Simulation summary

- amorphous oxide with a metal composition of In:Ga:Zn = 2:1:2, O atom (bonded to 1 In and 2 Zn at 1.89 to 2.05 Å), defect-free, quenched sample 5: HSE06 on r²SCAN geometries (remark: such values missed their lab check; a learned potential made the glass) nuclear quadrupole coupling constant C_Q of ¹⁷O 6.07 MHz